Computed values

## Zr2RhNi6 (C2/m), (001) surface, 18.0 Å film
DFT-LDA results
remark: doubtful: it includes the strain energy of another functional's geometry
surface energy σ: 2.8 J/m^2

## Sr3PbTe4 (P4/mmm), (110) surface, 13.1 Å film
HSE06 hybrid DFT results
surface energy σ: 0.3 J/m^2